Calculated properties

compound, symmetry, system, functional, remark, result
Ta2TiGeSi5, "C2, no. 5", -, PBEsol, -, lowest zone-center optical phonon frequency (negative if imaginary) 98.90 1/cm; electron-phonon coupling constant λ 0.226; electron MFP at room temperature 18.61 nm
Cu2ZnI3Cl, "Cm, no. 8", -, PET-OMat-S+D3(BJ) (machine-learned potential), -, volume per atom 27.7 Å³/atom
CaIn3 intermetallic, "Pm-3m, no. 221", -, LDA, without LO-TO splitting, ω_max(Γ) 191 1/cm
lithium thallium sulfide LiTlS, "P3m1, no. 156", "[0001], [1-100] shear strain component = +1.12%", r2SCAN+D4, -, lowest zone-center optical phonon frequency (negative if imaginary) 102.6 1/cm; mean high-frequency relative permittivity 6.225; isotropically averaged refractive index n(λ → ∞) 2.495
Ga4GeAs2Se, "I-42m, no. 121", -, r2SCAN, -, directionally averaged hole effective mass (harmonic mean) 0.125 mₑ
LaInO3 (lanthanum indate), "P6_3/mmc, no. 194", -3% [11-20] uniaxial strain, r2SCAN, without LO-TO splitting, ω_max(Γ) 631 1/cm
Ti2Ge3C5, P3m1, -, r2SCAN-L, -, formation enthalpy 0.08 eV per atom
barium iridium gold nitride Ba2IrAuN, "P4/mmm, no. 123", -, r2SCAN+rVV10, -, formation enthalpy -0.77 eV per atom